Computed values

Mn at the Cu(111)/α-quartz SiO<sub>2</sub>(0001) coincidence interface with O-terminated SiO<sub>2</sub> (substituting on the most open Cu site, one solute atom per 0.66 nm², matched at 4:1 surface cells, rotated by 0°, SiO<sub>2</sub> strained by 2.8% and 2.8%) was studied in r²SCAN (remark: not checked against measurements; an idealized interface, with no sites tried inside the SiO2), where its segregation energy from a substitutional site in bulk Cu (negative if bound) equals -1.20 eV.